Calculated properties

Q: What does PBEsol at r²SCAN's lattice give for the S–C complex (S_{O}–C_{Si}) in low quartz (silicon dioxide) (charge +1, C1 symmetry, local vibrational mode: the 2nd highest of 2) (remark: its lab check passed, but had no case like this)?
A: The harmonic vibrational frequency is 1437 cm^-1.

Task: estimate the DFT-PBEsol result for the band of the rock of GeH3 bonded to Si (mixed with the motion of the slab's own bonds; 2 modes per cell) at the reacting site after the step GeH4(g) → GeH3* + H* (at two bonded surface atoms (bare Si and bare Si)) on otherwise hydrogen-terminated Si(110) surface (simulation cell of 1.3 nm²) (remark: the product may have lower forms).
Answer: intensity-weighted mean harmonic frequency 463 cm^-1